{"compound": "SrAu2O2", "space_group": "I41/amd", "method": "MACE-MPA-0 (machine-learned potential)", "formation energy per atom [eV per atom]": -1.21}
{"compound": "LaSeO", "space_group": "Cmce", "method": "MACE-MPA-0 (machine-learned potential)", "formation energy per atom [eV per atom]": -2.72}
{"compound": "Rb2Mg2AsBi", "space_group": "P4mm", "method": "r²SCAN", "formation energy per atom [eV per atom]": -0.70}
{"compound": "InAl4P4N", "space_group": "R3m", "method": "vdW-DF-C09", "remark": "doubtful: it includes the strain energy of another functional's geometry", "formation energy per atom [eV per atom]": -0.49}
{"compound": "Y2Sc3In2N7", "space_group": "R3m", "method": "vdW-DF3-opt2", "remark": "doubtful: it includes the strain energy of another functional's geometry", "formation energy per atom [eV per atom]": -1.41}
{"compound": "Au2TlBiCl6", "space_group": "R-3", "method": "GGA-PBEsol", "formation energy per atom [eV per atom]": -0.57}
{"compound": "In4GaAs5", "space_group": "Imm2", "method": "optB88-vdW", "remark": "doubtful: it includes the strain energy of another functional's geometry", "formation energy per atom [eV per atom]": -0.21}
{"compound": "HfPd2P2", "space_group": "P-3m1", "method": "r2SCAN+rVV10", "formation energy per atom [eV per atom]": -0.83}
{"compound": "Zn2Al2S2Se3", "space_group": "P-3m1", "method": "r²SCAN", "remark": "doubtful: it includes the strain energy of another functional's geometry", "formation energy per atom [eV per atom]": -0.91}
{"compound": "HfTe", "space_group": "P-6m2", "method": "LDA", "formation energy per atom [eV per atom]": -0.80}
{"compound": "In6AlP7", "space_group": "R3m", "method": "optB88-vdW", "remark": "doubtful: it includes the strain energy of another functional's geometry", "formation energy per atom [eV per atom]": -0.28}
{"compound": "La2InFeO6", "space_group": "R-3", "method": "LDA", "remark": "not the ground state; doubtful: it includes the strain energy of another functional's geometry", "formation energy per atom [eV per atom]": -2.66}
{"compound": "TaNi2Cu", "space_group": "P4/mmm", "method": "r²SCAN", "formation energy per atom [eV per atom]": -0.09}
{"compound": "MgCdNb2S7", "space_group": "C2", "method": "r²SCAN", "formation energy per atom [eV per atom]": -0.96}
{"compound": "Rb2NaZrOF5", "space_group": "I4mm", "method": "LDA", "formation energy per atom [eV per atom]": -3.33}
{"compound": "CsK2I3", "space_group": "P-3m1", "method": "WC", "formation energy per atom [eV per atom]": -1.65}
{"compound": "TiTaRe2Mo4", "space_group": "R-3m", "method": "PET-MAD-S 1.6 (machine-learned potential)", "formation energy per atom [eV per atom]": -0.16}
{"compound": "Cs2BaCaZnSe4", "space_group": "Cm", "method": "r²SCAN", "formation energy per atom [eV per atom]": -1.63}
{"compound": "NbWS2Te2", "space_group": "P3m1", "method": "HSE", "remark": "doubtful: it includes the strain energy of another functional's geometry", "formation energy per atom [eV per atom]": -0.61}
{"compound": "CaPdCu", "space_group": "Imma", "method": "GGA-PBEsol", "formation energy per atom [eV per atom]": -0.48}
{"compound": "Sr3InO", "space_group": "Pm-3m", "method": "LDA", "formation energy per atom [eV per atom]": -1.47}
{"compound": "Cu2FeBr4", "space_group": "I-42m", "method": "r²SCAN", "formation energy per atom [eV per atom]": -0.60}
{"compound": "InAl4P3As2", "space_group": "Imm2", "method": "HSE", "formation energy per atom [eV per atom]": -0.61}
{"compound": "CuLu3Sb2Te2", "space_group": "P-4m2", "method": "PET-OMAD-S (machine-learned potential)", "formation energy per atom [eV per atom]": -0.43}